First-principles data

compound & space group & system & theory & remark & result & lab value \\
\hline
ordered Ba$_{0.5}$Sr$_{0.5}$ & - & slab cut parallel to the (10$\bar{1}$0) plane, around 11 angstroms thick, outermost barium swapped out for calcium & DFT (PBEsol) & - & density of states N(E) averaged over approximately E$_{F}$ ± 0.2 eV 1.531 states/eV per atom & - \\
Rh-Co compound Rh$_{2}$Co$_{3}$ & I4/mmm & (101)-oriented surface, 10.3 Å thick film & DFT (PBEsol) & - & density of states N(E) averaged over approximately E$_{F}$ ± 0.2 eV 1.412 states/eV per atom; degree of spin polarisation around E$_{F}$ -21.15 %; maximum local spin moment 1.913 μB & - \\
Mo-Pd compound MoPd$_{3}$ & R$\bar{3}$m & (11$\bar{2}$0)-oriented surface, 4.1 Å thick film & DFT (PBEsol) & - & density of states N(E) averaged over approximately E$_{F}$ ± 0.2 eV 1.345 states/eV per atom & - \\
barium nickel silicide (BaNi$_{2}$Si) & - & slab cut parallel to the (100) plane, around 10 angstroms thick, outermost barium swapped out for calcium & r2SCAN meta-GGA & - & density of states N(E) averaged over approximately E$_{F}$ ± 0.2 eV 0.498 states/eV per atom & - \\
MoPt2Cu & P4/mmm & (110) surface, 5.8 Å film & HISS & - & density of states N(E) averaged over approximately E$_{F}$ ± 0.2 eV 0.381 states/eV per atom & - \\
La3B2N4 & Immm & (100) surface, 5.4 Å film & HSE06 hybrid DFT & doubtful: the cells may differ in a second way, such as a distortion that only some of them made, so their differences needn't come from the stated change & density of states N(E) averaged over approximately E$_{F}$ ± 0.2 eV 0.269 states/eV per atom & - \\
Ru4FeIr4 & I4/mmm & (101) surface, 10.2 Å film & DFT (PBEsol) & - & density of states N(E) averaged over approximately E$_{F}$ ± 0.2 eV 1.238 states/eV per atom; degree of spin polarisation around E$_{F}$ 0.86 %; maximum local spin moment 2.475 μB & - \\
YCu2Si2 & I4/mmm & (100) surface, 7.9 Å film & DFT-LDA & - & density of states N(E) averaged over approximately E$_{F}$ ± 0.2 eV 0.469 states/eV per atom & - \\
Mg5Rh4Ga2 & P-1 & (001) surface, 14.9 Å film & v2-sregTM & - & density of states N(E) averaged over approximately E$_{F}$ ± 0.2 eV 0.360 states/eV per atom & - \\
SbScSe & - & slab cut parallel to the (110) plane, around 11 Å in thickness, indices relative to the ordered structure's axes & DFT-LDA & - & density of states N(E) averaged over approximately E$_{F}$ ± 0.2 eV 0.447 states/eV per atom & - \\
titanium aluminum antimonide (Ti$_{5}$AlSb$_{2}$) & I4/mcm & (101)-oriented surface, 11.5 Å thick film & HSE06 hybrid DFT & - & density of states N(E) averaged over approximately E$_{F}$ ± 0.2 eV 0.529 states/eV per atom & - \\
Ta-Mn compound Ta$_{4}$Mn & I4/m & (110)-oriented surface, 10.2 Å thick film & DFT (PBEsol) & - & density of states N(E) averaged over approximately E$_{F}$ ± 0.2 eV 0.916 states/eV per atom & - \\
BaCuZn2 & R3m & (11-20) surface, 4.3 Å film & DFT (PBEsol) & - & density of states N(E) averaged over approximately E$_{F}$ ± 0.2 eV 0.897 states/eV per atom & - \\
Mn2Sc2CSi2 & I4/mmm & (100) face, slab thickness = 7.5 Å & r2SCAN meta-GGA & - & density of states N(E) averaged over approximately E$_{F}$ ± 0.2 eV 0.601 states/eV per atom; degree of spin polarisation around E$_{F}$ -19.10 %; maximum local spin moment 3.288 μB & - \\
Sc-Co-Cu compound Sc$_{5}$Co$_{4}$Cu & P4/mmm & (110)-oriented surface, 6.5 Å thick film & r²SCAN+rVV10 & - & density of states N(E) averaged over approximately E$_{F}$ ± 0.2 eV 0.889 states/eV per atom & - \\
Hf-Ir-Rh-Al compound Hf$_{3}$Ir$_{2}$RhAl$_{3}$ & P$\bar{6}$2m & - & DFT (PBEsol) & - & density of states N(E) averaged over approximately E$_{F}$ ± 0.2 eV 0.488 states/eV per atom & - \\
Nb-Pt-Pd compound NbPt$_{4}$Pd$_{2}$ & - & slab cut parallel to the (110) plane, around 11 Å in thickness, indices relative to the ordered structure's axes & HSE06 hybrid DFT & - & density of states N(E) averaged over approximately E$_{F}$ ± 0.2 eV 0.436 states/eV per atom & - \\
Ru-Pt compound Ru$_{6}$Pt & R$\bar{3}$m & (10$\bar{1}$1)-oriented surface, 9.3 Å thick film & HSE12s & - & density of states N(E) averaged over approximately E$_{F}$ ± 0.2 eV 1.061 states/eV per atom & - \\
Ru-Pt compound Ru$_{3}$Pt$_{5}$ & P4/mmm & (110)-oriented surface, 7.7 Å thick film & r2SCAN meta-GGA & doubtful & density of states N(E) averaged over approximately E$_{F}$ ± 0.2 eV 1.320 states/eV per atom & - \\
W-Mo compound W$_{2}$Mo & Cmcm & (001)-oriented surface, 8.9 Å thick film & DFT (PBEsol) & doubtful & density of states N(E) averaged over approximately E$_{F}$ ± 0.2 eV 0.835 states/eV per atom & - \\
Mn-Ni compound MnNi$_{3}$ & I4/mmm & - & DFT (PBEsol) & - & density of states N(E) averaged over approximately E$_{F}$ ± 0.2 eV 1.318 states/eV per atom; degree of spin polarisation around E$_{F}$ 11.72 %; maximum local spin moment 2.957 μB & MnNi3 (Pm-3m): ordered moment 3.18 μB (powder, for Mn, ordered, W = 0.905, neutron diffraction) \\
platinum vanadium selenide (PtV$_{2}$Se$_{6}$) & C2/m & two-dimensional (2D) nanosheet, 2-layer & HSE06+D3(BJ) & - & density of states N(E) averaged over approximately E$_{F}$ ± 0.2 eV 0.187 states/eV per atom; degree of spin polarisation around E$_{F}$ 73.38 %; maximum local spin moment 1.460 μB & - \\
SrPdMnGe2 & I-4m2 & (100) surface, 4.3 Å film & HSE06 hybrid DFT & - & density of states N(E) averaged over approximately E$_{F}$ ± 0.2 eV 0.385 states/eV per atom; degree of spin polarisation around E$_{F}$ 5.85 %; maximum local spin moment 4.211 μB & - \\
ordered LaSe$_{0.8}$S$_{0.2}$(110) surface & I4/mmm & 9.0 Å thick film & r2SCAN meta-GGA & doubtful & density of states N(E) averaged over approximately E$_{F}$ ± 0.2 eV 0.402 states/eV per atom & - \\